Formula	Space group	Method	Result
C6H4Au2Cl6N2S2	C2/c, #15	r²SCAN+rVV10 shifted to the HSE06 gap	refractive index at 589 nm (at 20° from c) 1.65; refractive index at 589 nm (along b) 2.22; refractive index at 589 nm (at 25° from a) 2.32
BaBi4Sr5	C2/m, #12	r²SCAN+rVV10	nearest neighbours (Sr–Bi) 3.31 Å; nearest neighbours (Ba–Bi) 3.54 Å